Crystal; Symmetry; Case; Functional; Remark; Result
the gas-phase dissociative electron attachment e⁻ + SiFI2 → SiFI⁻ + I; -; -; PBE0-D3(BJ)//ωB97X-D3(BJ); not checked against measurements; thermochemical threshold Eth(0 K) 0.35 eV
adsorbate-free β-Si3N4(0001); -; C atom (bonded to O, and to N and Si of the surface) of intact adsorbed CO, coverage 0.67 per nm²; r²SCAN ΔSCF on r²SCAN+rVV10 geometries; "not checked against measurements; the surface is metastable, as it has a lower form; less sure, as electrons probably drifted into a level that the hole pulls down"; "chemical shift ΔEb of the carbon 1s binding energy relative to carbon bonded to oxygen in CO vapour -3.46 eV; final-state contribution to the C 1s core-level shift relative to C bonded to O in gas-phase CO -5.24 eV"
amorphous In-Ge-O (In:Ge = 5:1); -; -; r2SCAN meta-GGA; "a learned potential made the glass; not checked against measurements"; "mean electron effective mass, me* 0.212 m_e; high-frequency relative permittivity (ε∞) 4.26; density 6.45 g/cm³"
In-Ga-Zn oxide (amorphous, 5:1:3 metal atomic ratio); -; "O atom (bonded to 3 In and 1 Zn; 2.41 Å from the defect) at interstitial H (charge -1; as H on metal; nearest metals In at 1.9 Å, In at 1.9 Å, In at 2.5 Å, In at 2.8 Å and Zn at 3.3 Å)"; r2SCAN meta-GGA; "not checked against measurements; a learned potential made the glass; usually not the lowest form at this charge; without the cell's charged background, about 0.2 eV higher per unit of positive charge; with the core hole its sign may differ"; "initial-state oxygen 1s core-electron binding energy minus its mean value in the film without defects 0.03 eV; initial-state oxygen 1s core-electron binding energy minus that of the same atom without the defect -0.17 eV"
the gas-phase reaction SiCl(NMe2)3 → Si(NMe2)3 + Cl; -; -; ωB97M-V//PBE0-D3(BJ); -; "enthalpy of bond dissociation at 298 K 508.2 kJ/mol; ΔGr at 298 K and 1 bar 466 kJ/mol; ΔGr at 500 K and 1 bar 437 kJ/mol; ΔGr at 700 K and 1 bar 408 kJ/mol"
InGaZnO4; #10; hydrogen–vacancy defect pair (H_{i}–V_{Zn}), Ga and Zn ordered in rows, charge 0, spin 1/2, about C1 symmetry, nucleus: H with 1 O at 0.98 Å, part of the defect, 2.29 Å from the atom with the most spin; DD-PBE0 on HSE06 geometries; this charge is never the stable one; "¹H isotropic hyperfine coupling constant 0.08 MHz; T(¹H) (A∥ = A_iso + 2T) 5.05 MHz; net unpaired spin inside the atomic Voronoi polyhedron -0.001 electrons"
wurtzite AlN with Mg on 8.33% of the cation sites and Zr on 8.33% of the cation sites; -; (0001) film at 0% biaxial strain, one quasi-random Al40Mg4Zr4N48 cell; r²SCAN+rVV10; this method missed its lab check; "εxx^∞ (x ⊥ c) 4.57; electronic dielectric constant along [0001] 4.82"
monoclinic HfO2 (space group P21/c) with zirconium at a cation fraction of 75% filling one adjacent cation plane after another, the planes being normal to the polar phase's a axis; -; stress-free, Zr24Hf8O64 cell; DFT-LDA; -; "direction-averaged clamped-strain static permittivity 19.0; smallest principal component of the clamped static dielectric tensor 15.5; intermediate principal static dielectric constant at constant strain 19.7; largest principal low-frequency dielectric constant, clamped (fixed strain) 21.8"
the reactant complex of the gas-phase oxidative addition Ru(cymene) + H2O → RuH(cymene)(OH); -; "triplet; cymene: p-cymene"; ωB97X-D3(BJ) (ωB97X-V for some structures); -; entropy with respect to the infinitely separated reactants (298 K, 1 bar) -128.4 J/(mol K)
gas-phase reaction ZnMe → Zn + Me; -; -; PBE0-D3(BJ); -; "enthalpy of bond dissociation at 298 K 74.5 kJ/mol; reaction entropy at 298 K and 1 bar 101 J/(mol K)"
the gas-phase dissociative electron attachment e⁻ + RhOCl → RhCl + O⁻; -; -; CCSD(T)//ωB97X-D3(BJ); "not checked against measurements; some of this molecule's thresholds have a large triples correction"; thermochemical threshold Eth(0 K) 2.56 eV
Ca2Cu6P5; I4/mmm; r2SCAN structure; LAK; -; "resistivity–mean free path product for transport along a, constant-λ approximation 28.7 ×10⁻¹⁶ Ω m²; ρ₀λ product along c (constant mean free path approximation) 55.1 ×10⁻¹⁶ Ω m²; ρλ (constant λ, from direction-averaged σ) 34.1 ×10⁻¹⁶ Ω m²"
CuAu-I ordered In0.5Ga0.5As; -; silicon substituting for gallium (SiGa), In and Ga in alternate (001) planes (the real alloy is mostly random), charge +1, atom: In with 4 As at 2.62 to 2.66 Å, 4.2 Å from the defect; PBEsol ΔSCF on r²SCAN geometries; "such values missed their lab check, which had only other elements; one k-point can split like atoms by about 0.3 eV"; In 3d core-electron binding energy shift (ΔCEBE) relative to the pristine lattice 0.24 eV
oxidation of the In–N bond in the InN cluster model In(OH)2(H2O)-NH2 by Br2 in aqueous solution; -; 3 further explicit waters, etchant at 1 mol/L, multistep oxidation; ωB97M-V/SMD//B3LYP-D4; "this method missed its lab check; includes the metal's uptake of water; the metal may hold too few waters"; "electronic energy of the first intermediate relative to the separated reactants (with the bond whole and no new group other than water on the metal) -82.1 kJ/mol; electronic energy of the second intermediate relative to the separated reactants (with the bond whole and no new group other than water on the metal after the oxidant has split) -110.3 kJ/mol; electronic energy of transition state 3, where the indium–bromine bond forms, relative to infinitely separated reactants -90.9 kJ/mol; electronic energy of the third intermediate relative to the separated reactants (with the bond whole and a new group other than water on the metal after the oxidant has split) -124.7 kJ/mol; Eel(TS4, In–N cleavage) − Eel(separated reactants) -88.9 kJ/mol; electronic energy ΔE of the product complex referenced to the free reactants -149.8 kJ/mol"
amorphous Ga-Zn-O with Ga:Zn = 5:1; -; "O atom (bonded to 3 Ga and 1 Zn; 2.57 Å from the defect) at an O vacancy (charge 0; the missing O was bonded to 3 Ga; nearest metals Ga at 1.4 Å, Ga at 1.5 Å, Ga at 2.1 Å, Ga at 3.2 Å and Ga at 3.3 Å)"; LAK on r²SCAN geometries; "such values missed their lab check; a learned potential made the glass"; C_Q (e²qQ/h) of ¹⁷O 1.30 MHz
Ta2N; #162; interstitial fluorine diffusion, in the fastest direction, within the (001) plane, under 1 bar of F2, as if the solution stayed dilute and no compound formed; PBEsol + harmonic transition-state theory on rescaled r²SCAN geometries and vibrations; "not checked against measurements; reaching this path from the most stable site may cost more"; "log10 permeability in atoms/(m·s) at 100 °C 6.8; log10 permeability in atoms/(m·s) at 400 °C 11.6; log10 permeability in atoms/(m·s) at 800 °C 13.8"